Bi4Sb3S in Pm was studied in r²SCAN+rVV10, where its magnetic moment equals 0.00 μB per atom.

Ni11Ge2Se4 in P4mm was studied in r²SCAN+rVV10 (remark: the magnetic order is undecided), where its magnetic moment equals 0.00 μB per atom.

Within r²SCAN+rVV10, the cesium zirconium iodide Cs3Zr2I9 in P63/mmc is found to have a magnetic moment of 0.00 μB per atom.

Within DFT-HSE06, Al5Lu3O12 garnet is found to have a magnetic moment of 0.00 μB per atom.

the radium lanthanum oxide Ra3LaO4 in C2/m was studied in DFT-PBEsol, where its magnetic moment equals 0.00 μB per atom.

ScSbO3 in Pmmn was studied in DFT-r2SCAN, where its magnetic moment equals 0.00 μB per atom.

Ti3Pd5 in P4/mmm was studied in DFT-PBEsol, where its magnetic moment equals 0.00 μB per atom.

Within DFT-PBEsol, SbAs3Te6 in Cm is found to have a magnetic moment of 0.00 μB per atom.